1. Sr₈Sn₄PO₁₅ (Cmm2, No. 35): MS0 largest spin moment on one atom 0.350 μB
2. Ca₃Al₄Sn₂ (P31m, No. 157), neutral Ca antisite on the Sn site (CaSn), simulation box of 54 atoms: DFT (PBEsol) density of states within about 0.4 eV of the Fermi level 0.371 states/eV per atom
3. Li4IrO5 (I4/m), (100) surface, 9.9 Å film: DFT (PBEsol) (remark: doubtful: the cell's symmetry or starting geometry may have kept it from a lower structure) work function 5.15 eV
4. OsOCl₂ (Immm, No. 71), 2D sheet, 1 layer thick: rev-vdW-DF2 (remark: doubtful) work function 5.08 eV